Task: estimate the PET-OMAD-S+D3(BJ) (machine-learned potential) result for a neutral Ba vacancy (12-fold site) in Ba3In2O5Se (P4/mmm) (33-atom cell, from the pure elements).
Answer: E$_{form}$ 7.8 eV

Q: What does PET-MAD-S 1.6 (machine-learned potential) give for a neutral lanthanum-site vacancy (VLa) (site 5 of 5) in La-In-Sn compound La$_{14}$InSn (#123) (32-atom cell, from the pure elements)?
A: The E$_{form}$ is 0.5 eV.

Q: What does HSE06 hybrid DFT give for a neutral Ni-on-Co antisite in Ti2CoNi2Si4 (P3m1) (36-atom cell, from the pure elements) (remark: doubtful: it includes the strain energy of another functional's geometry)?
A: The E$_{form}$ is -0.7 eV.

Q: What does PBEsol+D3(BJ) give for a neutral indium-site vacancy (VIn) (site 2 of 4) in ordered In$_{0.5}$Ga$_{0.25}$Al$_{0.25}$P (#6) (32-atom cell, from the pure elements) (remark: doubtful: it includes the strain energy of another functional's geometry)?
A: The E$_{form}$ is 4.3 eV.

Task: estimate the PET-MAD-S 1.6 (machine-learned potential) result for a neutral zirconium-site vacancy (VZr) (next to 2 Bi, 3 Ga and 10 Zr) in Zr-Ga-Bi compound Zr$_{10}$Ga$_{3}$Bi$_{3}$ (#189) (32-atom cell, from the pure elements).
Answer: E$_{form}$ 3.0 eV

Q: What does PET-MAD-S 1.6 (machine-learned potential) give for a neutral Bi-on-Pd antisite (site 1 of 4) in HfPd9Bi2 (P4/mmm) (24-atom cell, from the pure elements)?
A: The E$_{form}$ is 2.4 eV.

Task: estimate the MS-B86bl result for neutral antisite hafnium on the titanium sublattice (HfTi) (next to 1 Hf, 6 In and 5 Ti) in Hf-Ti-In compound Hf$_{2}$Ti$_{4}$In$_{3}$ (#12) (27-atom cell, from the pure elements) (remark: doubtful: it includes the strain energy of another functional's geometry).
Answer: E$_{form}$ 0.0 eV

Task: estimate the rVV10 result for a neutral hydrogen interstitial (H$_\text{i}$) in HfSnPtSe$_{6}$ (hafnium tin platinum selenide) (#8) (27-atom cell, from the pure elements).
Answer: E$_{form}$ 0.7 eV

Q: What does r²SCAN-L give for a neutral Pd-on-Au antisite in PtPd3Au2 (P4/mmm) (24-atom cell, from the pure elements) (remark: doubtful: it includes the strain energy of another functional's geometry)?
A: The E$_{form}$ is 0.0 eV.

Task: estimate the SCAN result for a neutral oxygen-site vacancy (VO) (4-fold site) in CaMgTi$_{2}$O$_{6}$ (calcium magnesium titanium oxide) (#146) (40-atom cell, from the pure elements) (remark: doubtful: it includes the strain energy of another functional's geometry).
Answer: E$_{form}$ 6.2 eV

Task: estimate the OFR2 result for a neutral F vacancy (10-fold site) in SrPb2F6 (Immm) (36-atom cell, from the pure elements) (remark: doubtful: it includes the strain energy of another functional's geometry).
Answer: E$_{form}$ 5.4 eV

Task: estimate the r2SCAN meta-GGA result for a neutral Cs vacancy in Cs2NaNbOF5 (I4mm) (30-atom cell, from the pure elements).
Answer: E$_{form}$ 1.4 eV